When orthorhombic Sc2Pt3Si5 (010) in Cmc2_1 is calculated with PET-MAD, the adsorption energy of whole H2S by a learned potential, which relaxed the structures is -0.57 eV.
We ran PET-MAD on monoclinic AgHgSe (201) in C2/m and found that its adsorption energy of whole H2S by a learned potential, which relaxed the structures is -0.40 eV.